{"formula": "InNbS3", "sg": "No. 11", "xc": "MS0", "remark": "doubtful: it includes the strain energy of another functional's geometry", "E_f [eV/atom]": -0.69}
{"formula": "Al5PAs3Sb", "sg": "No. 5", "case": "ordered C2 structure with 50% unlike-atom pairs", "xc": "DFT-PBEsol", "empirical-model Hv [GPa]": 5.718, "speed of sound (longitudinal, polycrystalline) [km s⁻¹]": 5.770, "aggregate shear-wave velocity VS [km s⁻¹]": 3.232, "ΘD (elastic) [K]": 374.1}
{"formula": "BaSrAgCuO4", "sg": "Pmmm", "case": "+1.2% shear strain between [100] and [001]", "xc": "PET-MAD-S 1.6 (machine-learned potential)", "E_strain [meV/atom]": 0.228, "tangential stress [GPa]": 0.433}
{"formula": "Cs2NaVClF5", "sg": "No. 107", "case": "spin-polarized, FM", "xc": "MVS", "largest single-site spin moment (m_max) [Bohr magnetons]": 1.801}